Simulation summary

Calculations on Ca3MgC6 (Pm) with r2SCAN yield a hole eff. mass (directional harmonic avg.) of 1.173 m_0 and a maximum phonon frequency at Γ (simulation cell) of 1741 cm-1.

Calculations on K2Pb2S3 (C2/m) with r2SCAN yield a hole eff. mass (directional harmonic avg.) of 0.548 m_0.

With PBEsol, we obtain for ScInS2 (No. 166) (remark: doubtful: the gap is so narrow that the bands may be inverted) a hole eff. mass (directional harmonic avg.) of 0.249 m_0.

With r2SCAN+D3(BJ), we obtain for La4TeSe3At4 (Cm) a hole eff. mass (directional harmonic avg.) of 0.699 m_0.

With LDA, we obtain for SiCO4 (P1) (remark: doubtful) a hole eff. mass (directional harmonic avg.) of 3.935 m_0.

Calculations on La2Br4ICl (Amm2) with HSE06 (remark: doubtful: it relaxed to a cell whose proportions differ from the given one's by over 8%) yield a hole eff. mass (directional harmonic avg.) of 1.257 m_0, a Voigt–Reuss–Hill shear modulus of 5.33 GPa, a modulus of elasticity (Hill average) of 13.41 GPa, a maximum phonon frequency at Γ (simulation cell) of 221.6 cm-1, a mixing energy relative to LaBr2I and LaBr2Cl in the Cmcm structure of 4.255 meV/atom and a Voigt-Reuss-Hill Poisson ratio ν_VRH of 0.259.

Calculations on CdSnO3 (P21/m) with r2SCAN (remark: doubtful) yield a hole eff. mass (directional harmonic avg.) of 1.010 m_0.

Calculations on Ga7P5As2 (No. 160) with PBEsol yield a hole eff. mass (directional harmonic avg.) of 0.204 m_0, a Voigt–Reuss–Hill shear modulus of 50.00 GPa, a modulus of elasticity (Hill average) of 124.2 GPa, a stiffness matrix element C11 of 155.2 GPa and a stiffness matrix element C12 of 47.10 GPa.

Calculations on K3Ag3Sb2 (No. 166) with PBEsol (remark: doubtful) yield a hole eff. mass (directional harmonic avg.) of 0.534 m_0.

With r2SCAN, we obtain for CuSc2AsS2 (No. 119) a hole eff. mass (directional harmonic avg.) of 1.243 m_0.

With WC, we obtain for Al3As2Sb (No. 156) a hole eff. mass (directional harmonic avg.) of 0.218 m_0.

With r2SCAN+D3(BJ), we obtain for KCd2InSe2S2 (No. 42) a hole eff. mass (directional harmonic avg.) of 0.549 m_0.

Calculations on CsLiSnS2 (C2/m) with r2SCAN+D3(BJ)-ATM yield a hole eff. mass (directional harmonic avg.) of 1.496 m_0.

Calculations on Ag3Al2GaSe6 (No. 157) with rev-vdW-DF2 yield a hole eff. mass (directional harmonic avg.) of 0.476 m_0 and a mixing energy relative to AgAlSe2 and AgGaSe2 in the P3m1 structure of 1.311 meV/atom.

Calculations on NaLa2NbO6 (No. 146) with PBEsol yield a hole eff. mass (directional harmonic avg.) of 2.342 m_0, a Voigt–Reuss–Hill shear modulus of 44.98 GPa, a modulus of elasticity (Hill average) of 110.8 GPa, a stiffness matrix element C11 of 177.7 GPa, a stiffness matrix element C12 of 79.47 GPa and a stiffness matrix element C13 of 28.79 GPa.

Calculations on Sr2ScSbO6 (No. 12) with MS2 (remark: doubtful) yield a hole eff. mass (directional harmonic avg.) of 1.946 m_0.

Calculations on Ag2SiSe3 (No. 14) with r2SCAN yield a hole eff. mass (directional harmonic avg.) of 1.060 m_0, a Voigt–Reuss–Hill shear modulus of 13.83 GPa, a modulus of elasticity (Hill average) of 36.78 GPa, a Voigt-Reuss-Hill Poisson ratio ν_VRH of 0.329 and a vL (polycrystal) of 3.157 km s⁻¹.

With r2SCAN+D3(BJ), we obtain for YZnSbS (No. 166) a hole eff. mass (directional harmonic avg.) of 0.284 m_0.

Calculations on ordered Cd0.6Mg0.4Se0.2Te0.8 (No. 119) with r2SCAN+rVV10 yield a hole eff. mass (directional harmonic avg.) of 0.334 m_0.

Calculations on MgCd2Hg2S5 (Imm2) with r2SCAN yield a hole eff. mass (directional harmonic avg.) of 0.362 m_0.

Calculations on RbInPH (No. 186) with r2SCAN yield a hole eff. mass (directional harmonic avg.) of 0.293 m_0.

Calculations on ordered In0.25Al0.75As (No. 6) with GLLB-SC yield a hole eff. mass (directional harmonic avg.) of 0.299 m_0.

With r2SCAN+D3(BJ), we obtain for In2GaAlP3Sb (Cm) a hole eff. mass (directional harmonic avg.) of 0.184 m_0.

Calculations on InAl5P6 (No. 21) with r2SCAN yield a hole eff. mass (directional harmonic avg.) of 0.426 m_0, a Voigt–Reuss–Hill shear modulus of 48.74 GPa, a modulus of elasticity (Hill average) of 123.2 GPa, a Voigt-Reuss-Hill Poisson ratio ν_VRH of 0.264 and an empirical-model Hv of 7.360 GPa.